Calculated properties

RaLuAcTiO₆ (space group F4̄3m) was studied in PBE0, where its formation enthalpy equals -3.34 eV atom⁻¹.

Within r2SCAN, BaSrGe (space group Pnma) is found to have a mass per unit volume of 4.52 g/cm^3, an energy relative to competing phases of -15 meV per atom and an energy of cohesion of 3.23 eV atom⁻¹.

La₃AlO₆ (space group Cmc2₁) was studied in r2SCAN, where its mass per unit volume equals 5.76 g/cm^3, its energy relative to competing phases equals 23 meV per atom and its energy of cohesion equals 6.87 eV atom⁻¹.

Within r2SCAN, a (001)-oriented ordered ZnI₂.₅Cl₀.₅ surface (space group P2₁/m) is found to have a γ_surf of 0.03 J/m^2.

Li₃Nb₇Pd₂ (space group P4/mmm) was studied in PBEsol with the coupling to phonons, where its Sommerfeld coefficient equals 35.38 mJ/(mol K²).

CaLaAl4Si4 (space group P-3m1) (gap: HSE06, wavelength: 365, period: 100, width: 30, height: 150) was studied in an index that was given by hand (remark: with an index that was given by hand), where its wire-grid polarizer extinction ratio at 365 nm equals 52.3 dB, its wire-grid transmittance T at λ = 365 nm equals 59 %, its 365 nm refractive index (RI) of the film equals 3.91 and its film extinction coefficient at 365 nm equals 2.30.

Mn₁₃Co₁₀B₆ (space group Fm3̄m) (double counting: fixed, bands: r2scan, kelvin: 600) was studied in r2SCAN+DMFT at 600 K with a fixed double counting, where its relative resistivity variation (assumed scattering rate 1/τ → 0.1/τ) equals 9 %, its DMFT-calculated S²/ρ in the PM phase at 600 K equals 0.3 μW/(cm K²) and its electronic thermal conductivity κe in the paramagnetic state at 600 K from DMFT equals 12.9 W/(m K).

Within HSE06, SrMgCd₂O₄ (space group Pmn2₁) is found to have a computed E_gap of 2.81 eV.

CaAl₂C₂ (space group I4/mmm) was studied in r2SCAN, where its magnetization M equals 0.00 μ_B/atom.

MnCd₂In₄Pb₂ (space group Immm) was studied in r2SCAN, where its max. atomic moment equals 4.28 Bohr magnetons, its magnetisation μ0M equals 0.00 T, its magnitude of the spin polarisation of the Fermi-level density of states equals 0.00 % and its min(E_non-FM) − EFM equals -38.5 meV per magnetic atom.

LiAgSc₂S₄ (space group Imma) was studied in HSE06, where its computed E_gap equals 2.02 eV.

Within r2SCAN, Li2ScTiB6 (space group P-6m2) is found to have a mean atomic volume of 10.1 Å³ per atom.

BaSr₃Zn₄Sn₁₉ (space group R3m) was studied in HSE06, where its computed minimum direct band gap equals 0.45 eV.

Within r2SCAN, NiP₂ (nickel diphosphide) (space group Pnnm) is found to have a shear elastic modulus of 102 GPa and a Young's modulus E of 251 GPa.

Sn₂SbTe (space group R3̄m) was studied in r2SCAN, where its mass per unit volume equals 6.68 g/cm^3, its energy relative to competing phases equals 52 meV per atom, its energy of cohesion equals 2.90 eV atom⁻¹ and its total density of states (TDOS) at EF equals 0.58 per eV per atom.

ordered Cs₂SnBr₁.₅Cl₄.₅ (space group Cm) was studied in r2SCAN, where its magnetization M equals 0.00 μ_B/atom.